We ran TASK on ordered ZnS0.5Te0.5 (P-4m2, no. 115) (+2.4% biaxial strain in the (001) plane) and found that its electron effective mass is 0.22 m_e.
We ran DFT-PBE on rock-salt ScS (Fm-3m, no. 225) and found that its N(E) within ~0.2 eV of EF is 0.540 states/eV per atom, its mean carrier speed at the Fermi energy is 7.165 10⁵ m/s, its directionally averaged bare plasma frequency is 6.773 eV and its (ρλ)_avg over directions is 8.427 10⁻¹⁶ Ω m².